DFT results

rev-vdW-DF2//r2SCAN+rVV10 gives an inhibitor layer of benzenethiol (bound by PhSH → C6H5* + S* + ½ H2) on clean (110) facet of Mo (lateral cell area: 1.54 nm²) (remark: r2SCAN+rVV10 missed its lab check on layers' densities and losses; the first product reacted further; this form may be reached only by further steps) a reaction energy per added molecule from 0 to 0.7 per nm² of -5.43 eV, a reaction energy per added molecule from 0.7 to 1.3 per nm² of -5.38 eV, a reaction energy per added molecule from 1.3 to 2 per nm² of -4.35 eV and a reaction energy per added molecule from 2 to 2.6 per nm² of -2.93 eV.
rev-vdW-DF2 gives an ordered monolayer of the carboxylic acid C12H24O2 (R-COOH → RCOO* + H*, R = undecyl, H* on a surface anion) on HfO2(-111) (monoclinic, clean surface) (remark: not checked against measurements; a small difference, which magnifies errors) a ΔE per added molecule (2.29 → 4.58 molecules/nm², ΔE < 0 favorable) of -2.4 eV.
HSE06-D3(BJ)//r2SCAN+rVV10 predicts that an inhibitor layer of trimethoxy(propyl)silane (bound by Si(nPr)(OMe)3 + H* → SiC5H13O2* + CH4O) on a-SiO2 with a surface OH coverage of 4.1 per nm² (lateral cell area: 1.45 nm²) (remark: r2SCAN+rVV10 missed its lab check on layers' densities and losses; one patch of a glass that a learned potential made; the slab has a lower form; this layer may not form) has a reaction energy per added molecule from 0 to 0.7 per nm² of -1.10 eV, a reaction energy per added molecule from 0.7 to 1.4 per nm² of -0.85 eV, a reaction energy per added molecule from 1.4 to 2.1 per nm² of -0.54 eV, a reaction energy per added molecule from 2.1 to 2.8 per nm² of -0.50 eV and a reaction energy per added molecule from 2.8 to 3.4 per nm² of 1.18 eV.
optB88-vdW on rev-vdW-DF2 geometries gives an ordered monolayer of the phosphonic acid C2H7O3P (R-PO(OH)2 → RPO3H* + ½ H2, R = ethyl) on bare Cu(100) (remark: not checked against measurements; a small difference, which magnifies errors; at one density or more, a proton has passed between the heads, so the equation gives their average form) a ΔE per added molecule (4.51 → 5.26 molecules/nm², ΔE < 0 favorable) of -2.2 eV.